Simulation summary

RPBE//rev-vdW-DF2 run on SiIOCH3 adsorbate on the Si termination of HfSi(210) (axis convention b < c < a) (remark: the same calculation in rev-vdW-DF2 missed its lab check) finished: formation energy against CH4(g), H2O(g), SiH4(g), HI(g) and H2(g) = -0.50 eV
r2SCAN + T-matrix run on zinc-blende GaSb (F-43m), P on Sb's site, neutral (remark: not checked against measurements) finished: lowest phonon resonance frequency (sharp or broad resonance) in the scattering phase shifts = 2.7 THz
ωB97M-V//r2SCAN+rVV10 run on LaCl3(10-10) surface, reaction La* + 3 Cl* + 2 PF3(g) → La vacancy + LaCl3(PF3)2(g) at a top La atom (originally bonded to 8 Cl), 1.96 nm² cell (remark: not checked against measurements) finished: overall reaction energy per removed atom = 4.71 eV
DFT-r2SCAN run on w-AlN, substitutional zinc on the aluminum site next to substitutional germanium on the aluminum site, charge 0, atom: Ge with 4 N at 1.83 to 1.89 Å, part of the defect finished: ground-state q_Bader(Ge) = 2.03 e
r2SCAN+rVV10 run on 4-atom Sb cluster on the bare NiAl(110) surface, lowest heaped or upright form finished: shortest intracluster Sb–Sb distance = 2.86 Å, d_min(Ni_surf) = 2.49 Å, cluster charge by Bader (QTAIM) partitioning = -0.42 e, cluster net spin magnetic moment from Hirshfeld analysis = 0.0 Bohr magnetons, energy to detach the cluster from the support with its shape held frozen (positive if bound) = 5.61 eV
r2SCAN-D4//ωB97X-D3(BJ) run on an intermediate of the gas-phase protolysis SiBr(NH2)3 + NH3 → Si(NH2)4 + HBr, singlet, whose only reacting bonds are the old H-N and the new Si-N (remark: not checked against measurements) finished: H − H(separated reactants) at 298 K = -21.5 kJ mol⁻¹
r2SCAN+rVV10//rev-vdW-DF2 run on reaction NH2* + O* → NH* + OH* on the Al/Ru-terminated RuAl(110) surface (remark: the same calculation in rev-vdW-DF2 missed its lab check; the slab's lower magnetic state isn't used) finished: reaction barrier referenced to the separately adsorbed reactants = 0.93 eV
DFT-r2SCAN run on 3C-SiC (space group F-43m) with 1.56% of the C atoms replaced by Mg (7.6×10²⁰ cm⁻³), periodic array of neutral dopants, at the undoped r2SCAN lattice, site symmetry 3m, no spin-orbit coupling (remark: not checked against measurements; another form is close in energy, and other methods may prefer it) finished: change in VBM energy due to doping, with the host atom cores as reference = -0.069 eV, unfolded weight at the valence band edge E_v = 87 %, magnesium character of the valence band edge = 0.1 %, CBM shift upon doping, with host-core alignment = 0.027 eV, spectral weight retained by the conduction band edge = 82 %, Mg contribution to the conduction band minimum = 2.2 %
binary-encounter-Bethe (BEB) theory on G0W0 levels//ωB97X-D3(BJ) run on gaseous InHEt2, name: diethylhydridoindium (remark: not checked against measurements) finished: total electron ionization cross section at 70 eV = 17.6 Å², total electron ionization cross section at 100 eV = 17.0 Å², total electron ionization cross section at 200 eV = 13.5 Å², total electron ionization cross section at 500 eV = 8.00 Å², total electron ionization cross section at 1000 eV = 4.88 Å²
DFT-r2SCAN run on zinc-blende InP, phosphorus vacancy defect next to substitutional arsenic on the phosphorus site, in the lowest form on its migration path (remark: a rival form or path lies close; this method missed its lab check) finished: relaxation volume in charge state -1 with the Fermi level at the valence band maximum = -20.4 Å³, relaxation volume in charge state -1 with the Fermi level at the conduction band minimum = -34.1 Å³
optB88-vdW//rev-vdW-DF2 run on W(C2H4)Cl5* → WCl5* + C2H4* on W(110) (remark: this method puts whole depositions too far uphill) finished: ΔE_rxn (species adsorbed separately) = -3.31 eV
PBE0-D3(BJ)/SMD//B3LYP-D4 with no outer waters and a literature proton hydration energy run on aqueous reaction of [Ga(C10H12N2O8)]⁻ with H2O to give [Ga(C10H12N2O8)(OH)]²⁻ and H⁺, ligand, in any protonation state: ethylenediaminetetraacetate (remark: the same calculation in ωB97M-V/SMD missed its lab check; the method's mean absolute error on like measurements is 4.1 log units) finished: pKa (25 °C) = 14.0
HSE06 on r2SCAN+rVV10 geometries run on Zn+W co-substituted ZrO2 with the tetragonal P42/nmc structure (cation-site fractions: 6.25% Zn, 6.25% W), stress-free, one quasi-random Zr28Zn2W2O64 cell (remark: the same calculation in r2SCAN+rVV10 missed its lab check) finished: E − E_Pca2_1 = 5.5 meV per formula unit
DD-r2SCAN run on diamond cubic Si, interstitial copper next to a substitutional tin impurity, net spin 0 μB at charge +1 and 1 μB at charge 0 (remark: such values missed their lab check) finished: luminescence band width at 0 K for capture of an electron by the defect with charge +1 = 0.04 eV, emission linewidth at 0 K for hole capture by the 0 charge state = 0.04 eV
DFT-r2SCAN run on α-quartz SiO2, substitutional zirconium on the silicon site next to substitutional tin on the silicon site, in its lowest form at each charge (remark: the pair may not be bound; not checked against measurements) finished: minimum principal component of the elastic dipole tensor for q = 0 (positive = expansive) = 4.6 eV, intermediate eigenvalue of the elastic dipole tensor in charge state 0 (positive for lattice expansion) = 5.9 eV, elastic dipole tensor, max. principal value (q = 0, > 0 for expansion) = 14.1 eV
DFT-HSE06 run on B1 MgO, substitutional chromium on the magnesium site, charge 0, spin 2, about D4h symmetry, nucleus: O with 5 Mg at 2.05 to 2.11 Å and 1 Cr at 2.17 Å, 2.17 Å from the atom with the most spin, mean of 4 alike finished: isotropic hyperfine interaction with the oxygen-17 nucleus = -8.65 MHz, uniaxial hyperfine constant b of the oxygen-17 nucleus (A∥ = a + 2b) = -0.58 MHz, e²qQ/h for ¹⁷O = -0.27 MHz, η_Q = 0.53, atomic spin population (Voronoi partitioning) = 0.056 electrons, integrated s spin density inside the atomic PAW sphere = 0.004 electrons